When hexagonal ZnMoN₂ (P6₃mc) is calculated with HSE06, the atomic volume is 10.4 Å³/atom.
We ran HSE06 on orthorhombic MoIr (Cmmm) (remark: without LO-TO splitting) and found that its highest Γ-point phonon frequency is 262 1/cm.
When rhombohedral ordered Sr₀.₅Ca₀.₅Br (R-3m) is calculated with LDA, the atomic volume is 35.4 Å³/atom.
When orthorhombic BePbPAs (I2₁2₁2₁) is calculated with PET-OMAD-S (machine-learned potential), the enthalpy of formation is 0.01 eV per atom.
When Sb2S2Se (R3m) is calculated with MACE-MPA-0+D3(BJ) (machine-learned potential), the minimum optical phonon frequency ω_min at the Γ point (imaginary modes negative) is 54.12 1/cm.
When CaAuAg (Imm2) is calculated with HSE03, the N(E) within ~0.2 eV of EF is 0.327 states/eV per atom.
When tetragonal Ba₂Ga (I4/mcm) is calculated with OFR2 (remark: doubtful: it includes the strain energy of another functional's geometry), the enthalpy of formation is -0.24 eV per atom.
We ran r²SCAN on tetragonal TiZrGe₂As₂ (P4mm) (remark: without LO-TO splitting) and found that its highest Γ-point phonon frequency is 257 1/cm.
We ran PET-OMat-S (machine-learned potential) on Nb6PdGa (Pm-3) and found that its enthalpy of formation is -0.17 eV per atom.
When orthorhombic TiNb₂Pt (Ama2) is calculated with HISS, the computed band gap is 0.00 eV.
We ran r²SCAN on monoclinic Ba₂YAu₅S₆ (C2/m) (remark: doubtful) and found that its harmonic average of the effective mass of holes over crystal directions is 0.557 m0.
We ran r²SCAN on tetragonal Zr₃Pd₄Bi₄ (I-42m) and found that its atomic volume is 24.3 Å³/atom.
We ran EV93 on monoclinic Rh₃P₃I₄Cl₂ (Cm) and found that its computed band gap is 0.47 eV.
When AuInSn (P42/mmc) is calculated with PBEsol+D3, the N(E) within ~0.2 eV of EF is 0.348 states/eV per atom.
When orthorhombic Zr₂Pd₄HgAu (Cmmm) is calculated with r²SCAN, the atomic volume is 17.1 Å³/atom.
When tetragonal FeAu₂Rh (I-4m2) (at p = 4 GPa) is calculated with r²SCAN, the total magnetic moment per atom is 1.04 μ_B/atom.